DFT results

WN2 [No. 181] by r²SCAN -> ∂Eg/∂p 28.1 meV/GPa, calculated band gap volume deformation potential -3.13 eV, calculated direct-gap volume deformation potential aV -6.06 eV, inverse volume compressibility 112 GPa
Rh3Rb2S4 [No. 69] by r²SCAN -> ∂Eg/∂p -30.9 meV/GPa, calculated band gap volume deformation potential 0.70 eV, calculated direct-gap volume deformation potential aV 0.92 eV, d ln M/d ln V 0.04, inverse volume compressibility 22.6 GPa
In5AuSe8 [No. 5] by r2SCAN+rVV10 -> ∂Eg/∂p -2.4 meV/GPa, calculated band gap volume deformation potential 0.08 eV, calculated direct-gap volume deformation potential aV 0.08 eV, inverse volume compressibility 34.2 GPa
Mn2TlCsCl6 [No. 15] by r2SCAN+U+rVV10 -> ∂Eg/∂p -13.0 meV/GPa, calculated band gap volume deformation potential 0.12 eV, calculated direct-gap volume deformation potential aV 0.12 eV, d ln M/d ln V 0.01, inverse volume compressibility 9.6 GPa
CoLiRb2H6 [No. 164] by r²SCAN -> ∂Eg/∂p 91.3 meV/GPa, calculated band gap volume deformation potential -1.79 eV, calculated direct-gap volume deformation potential aV -1.84 eV, inverse volume compressibility 19.6 GPa
WYB4 [No. 55] by r²SCAN -> ∂Eg/∂p -5.8 meV/GPa, calculated band gap volume deformation potential 1.33 eV, calculated direct-gap volume deformation potential aV 0.69 eV, inverse volume compressibility 228 GPa
Mn3Mg8O11 [No. 166] by r2SCAN+U -> ∂Eg/∂p 28.1 meV/GPa, calculated band gap volume deformation potential -4.62 eV, calculated direct-gap volume deformation potential aV -4.66 eV, d ln M/d ln V 0.09, inverse volume compressibility 164 GPa
Al5CuS8 thiospinel by r²SCAN -> ∂Eg/∂p 8.8 meV/GPa, calculated band gap volume deformation potential -0.86 eV, calculated direct-gap volume deformation potential aV -0.93 eV, inverse volume compressibility 97.8 GPa
NbY3O7 [No. 20] by r²SCAN -> ∂Eg/∂p -2.0 meV/GPa, calculated band gap volume deformation potential 0.28 eV, inverse volume compressibility 141 GPa
Co(NH3)2Cl2 [C2/m] by r2SCAN+U+rVV10 -> ∂Eg/∂p -49.8 meV/GPa, calculated band gap volume deformation potential 1.33 eV, calculated direct-gap volume deformation potential aV 1.40 eV, d ln M/d ln V 0.02, inverse volume compressibility 26.8 GPa
Rb2PdBrCl3 [Amm2] by r2SCAN+rVV10 -> ∂Eg/∂p -65.2 meV/GPa, calculated band gap volume deformation potential 0.97 eV, calculated direct-gap volume deformation potential aV 0.97 eV, inverse volume compressibility 14.8 GPa
IrPtMgO6 [No. 163] by r²SCAN -> ∂Eg/∂p -11.4 meV/GPa, calculated band gap volume deformation potential 1.40 eV, calculated direct-gap volume deformation potential aV 1.33 eV, d ln M/d ln V 0.41, inverse volume compressibility 123 GPa
TaNdSr2O6 [No. 14] by r²SCAN (remark: 4f levels left out) -> ∂Eg/∂p 13.6 meV/GPa, calculated band gap volume deformation potential -1.91 eV, inverse volume compressibility 141 GPa
Cu2AgSiF8 [No. 2] by r²SCAN -> ∂Eg/∂p 5.8 meV/GPa, calculated band gap volume deformation potential -0.25 eV, calculated direct-gap volume deformation potential aV -0.27 eV, d ln M/d ln V -0.04, inverse volume compressibility 43.7 GPa
CoPO4 [No. 63] by r2SCAN+U -> ∂Eg/∂p -2.4 meV/GPa, calculated band gap volume deformation potential 0.23 eV, calculated direct-gap volume deformation potential aV -0.74 eV, d ln M/d ln V 0.01, inverse volume compressibility 95.7 GPa
Ti3Na2O7 [No. 11] by r²SCAN -> ∂Eg/∂p 17.9 meV/GPa, calculated band gap volume deformation potential -1.81 eV, calculated direct-gap volume deformation potential aV -1.73 eV, inverse volume compressibility 101 GPa